First-principles data

* yttrium trifluoride [P-3c1], Li_i× defect, 24-atom cell: optPBE-vdW total magnetic moment per cell 1 Bohr magnetons, maximum atom-resolved spin moment 0.249 Bohr magnetons
* BaBOF3 [P21/c], Ni substituting for B, 1 in 8: r2SCAN+rVV10 total magnetic moment per cell 3 Bohr magnetons, maximum atom-resolved spin moment 1.958 Bohr magnetons
* Na2H2Ni3P2O10 [P-1], As_O defect (site 3 of 4), 1 in 20: GGA-PBEsol (remark: doubtful: it relaxed to a cell whose proportions differ from the given one's by over 8%) total magnetic moment per cell 11 Bohr magnetons, maximum atom-resolved spin moment 1.588 Bohr magnetons
* Ca2HfO4 [Pbam], Bi substituting for Hf, 1 in 4: rev-vdW-DF2 (remark: doubtful) total magnetic moment per cell 0.497 Bohr magnetons, maximum atom-resolved spin moment 0.085 Bohr magnetons